With PBE0-D3(BJ)//ωB97X-D3(BJ), we obtain for the gas-phase oxygen transfer TaHCp2 + N2O → TaH(O)Cp2 + N2 (remark: the same calculation in ωB97M-V missed its lab check on transition metals' reaction enthalpies; strong spin-orbit coupling is left out) a Δ_rH(298 K) of -420.2 kJ/mol. Calculations on the protonolysis reaction Ta(CH3O)5(g) + HI(g) → Ta(CH3O)4I(g) + CH3OH(g) with PW6B95-D3(BJ)//ωB97X-D3(BJ) (remark: the same calculation in ωB97M-V missed its lab check on transition metals' reaction enthalpies) yield a Δ_rH(298 K) of -28.0 kJ/mol. Calculations on the vapor-phase conversion of Rh(CH2CHCH2)(CO) into RhH(CH2CHCH2)(GeH3)(CO) via GeH4 oxidative addition with PW6B95-D3(BJ)//ωB97X-D3(BJ) (remark: the same calculation in ωB97M-V missed its lab check on transition metals' reaction enthalpies; the bond is only partly broken in the product) yield a Δ_rH(298 K) of -115.6 kJ/mol. With PBE0-D3(BJ)//ωB97X-D3(BJ), we obtain for the gas-phase ligand-exchange reaction Co(CH2CHCH2)(CO)3 + Al(CH3)3 → Co(CH3)(CO)3 + Al(CH2CHCH2)(CH3)2 (remark: not checked against measurements) a Δ_rH(298 K) of 102.2 kJ/mol. Calculations on the gas-phase ligand-exchange reaction AlH2(C2H5) + SiH4 → AlH3 + SiH3CH2CH3 with ωB97M-V//ωB97X-D3(BJ) (remark: not checked against measurements) yield a Δ_rH(298 K) of -3.4 kJ/mol, a Gibbs free energy change for the reaction at 100 °C and 1 bar of -2.1 kJ/mol, a Gibbs free energy change for the reaction at 200 °C and 1 bar of -2.0 kJ/mol, a Gibbs free energy change for the reaction at 300 °C and 1 bar of -2.0 kJ/mol and a Gibbs free energy change for the reaction at 400 °C and 1 bar of -2.0 kJ/mol.